Simulation summary

magnesium substituting for cobalt at the coincidence interface between Si-terminated CoSi₂(111) and β-Si₃N₄(0001), one impurity atom per 0.49 nm², near-coincidence match of 4:1 surface cells, in-plane rotation 0°, misfit accommodated by straining Si₃N₄ -1.2% and -1.2%
functional: GGA-PBEsol
remark: the same calculation in r2SCAN missed its lab check; an idealized interface, with no sites tried inside the Si3N4; depends on the coverage, as the cell is narrow; the fracture surfaces are metastable
Rice-Wang change in cleavage work per impurity atom (negative when embrittling), impurity left on the CoSi₂ side of the cleaved interface: -0.41 eV

tetragonal MoSi₂(110)/β-Si₃N₄(0001) coincidence interface with Ti substituting for Si, one impurity atom per 0.53 nm², near-coincidence match of 3:1 surface cells, in-plane rotation 29.9°, misfit accommodated by straining Si₃N₄ 3.1% and 2.8%
functional: RPBE
remark: the same calculation in r2SCAN missed its lab check; an idealized interface, with no sites tried inside the Si3N4; the fracture surfaces are metastable
Rice-Wang change in cleavage work per impurity atom (negative when embrittling), impurity left on the MoSi₂ side of the cleaved interface: 0.45 eV

P at the Σ13 (510)[001] symmetric tilt grain boundary in fcc Cu, one solute atom per 0.98 nm²
functional: GGA-PBEsol
remark: only its sign in r2SCAN was checked against measurements
Rice-Wang change in work of separation per solute atom, solute at its most stable site on either fracture surface (negative if embrittling): -0.71 eV

Si substituting for Al at the coincidence interface of NiAl(110) with N-terminated wurtzite AlN(000-1), one solute atom per 0.93 nm², matched at 8:11 surface cells, rotated by 12.4°, AlN strained by 3.7% and -2.7%
functional: GGA-PBEsol
remark: the same calculation in r2SCAN missed its lab check; an idealized interface, with no sites tried inside the AlN; the conductor would break within itself first
Rice-Wang change in cleavage work per impurity atom (negative when embrittling), impurity left on the NiAl side of the cleaved interface: -0.07 eV

atom of titanium replacing aluminum at the coincidence interface joining the (110) face of NiAl to the (0001) face of ruthenium, Γ = 1/0.93 atoms/nm², 8:15 interface supercell, twisted by 30°, Ru lattice strained -0.2% and -2.2%
functional: GGA-PBEsol
remark: the same calculation in r2SCAN missed its lab check; an idealized interface, with no sites tried inside the Ru; the conductor would break within itself first
Rice-Wang embrittlement energy per solute atom, signed negative for embrittlers and positive for cohesion enhancers, solute ending up on the Ru fracture surface: 1.84 eV

Au at the Σ19 (116)[1-10] symmetric tilt grain boundary in bcc Mo, one solute atom per 0.61 nm²
functional: r²SCAN
remark: only its sign was checked against measurements
change in ideal work of separation per segregant atom, Rice-Wang thermodynamic model, segregant remaining at its as-fractured site (negative if embrittling): -0.70 eV
work of separation with solute minus that without, per area (solute not moved to another surface site after cleavage): -0.18 J/m²

C at the Mo(110)/β-Si₃N₄(0001) coincidence interface, one impurity atom per 1.05 nm², near-coincidence match of 15:2 surface cells, in-plane rotation 19.5°, misfit accommodated by straining Si₃N₄ 3.6% and 1.5%
functional: r²SCAN
remark: this method missed its lab check; an idealized interface, with no sites tried inside the Si3N4; a lower structure may exist; the fracture surfaces are metastable; the parted face has a broken bond, near which the guest sits; includes a transfer of charge that parted faces wouldn't have
Rice-Wang change in cleavage work per impurity atom (negative when embrittling), impurity left on the Si₃N₄ side of the cleaved interface: 0.60 eV
change in ideal work of separation per unit area on solute segregation, solute remaining on the Si₃N₄ surface: 0.09 J/m²

Br at the Cu(111)/β-Si₃N₄(0001) coincidence interface, one impurity atom per 0.50 nm², near-coincidence match of 9:1 surface cells, in-plane rotation 0°, misfit accommodated by straining Si₃N₄ -0.3% and -0.3%
functional: GGA-PBEsol
remark: the same calculation in r2SCAN missed its lab check; an idealized interface, with no sites tried inside the Si3N4; the conductor would break within itself first; the fracture surfaces are metastable
Rice-Wang embrittlement energy per solute atom, signed negative for embrittlers and positive for cohesion enhancers, solute ending up on the Cu fracture surface: -2.96 eV

Al substituting for W at the coincidence interface of tetragonal WSi₂(110) with Si-terminated 3C-SiC(111), one impurity atom per 0.71 nm², near-coincidence match of 4:9 surface cells, in-plane rotation 0.2°, misfit accommodated by straining SiC -1.7% and -2.5%
functional: GGA-PBEsol
remark: the same calculation in r2SCAN missed its lab check; an idealized interface, with no sites tried inside the SiC
Rice-Wang change in cleavage work per impurity atom (negative when embrittling), impurity left on the WSi₂ side of the cleaved interface: -1.45 eV

Cu substituted at Sc sites of the Al₃Sc(111)/3C-SiC(111) coincidence interface, Si-terminated on the 3C-SiC side, one impurity atom per 1.16 nm², near-coincidence match of 4:13 surface cells, in-plane rotation 13.9°, misfit accommodated by straining SiC 4.1% and 4.1%
functional: GGA-PBEsol
remark: the same calculation in r2SCAN missed its lab check; an idealized interface, with no sites tried inside the SiC; the conductor would break within itself first
Rice-Wang change in cleavage work per impurity atom (negative when embrittling), impurity left on the Al₃Sc side of the cleaved interface: 0.80 eV

Sb at the Mo(110)/Ru(0001) coincidence interface, Γ = 1/1.05 atoms/nm², 15:16 interface supercell, twisted by 24.7°, Ru lattice strained 3% and 0.9%
functional: GGA-PBEsol
remark: the same calculation in r2SCAN missed its lab check; an idealized interface, with no sites tried inside the Ru
Rice-Wang embrittlement energy per solute atom, signed negative for embrittlers and positive for cohesion enhancers, solute ending up on the Mo fracture surface: -2.13 eV

platinum segregated at the Mo(110)∥TiN(001) coincidence interface, one impurity atom per 0.84 nm², near-coincidence match of 12:10 surface cells, in-plane rotation 26.2°, misfit accommodated by straining TiN -1.9% and -4.1%
functional: RPBE
remark: the same calculation in r2SCAN missed its lab check; an idealized interface, with no sites tried inside the TiN; the fracture surfaces are metastable
Rice-Wang change in cleavage work per impurity atom (negative when embrittling), impurity left on the TiN side of the cleaved interface: 2.16 eV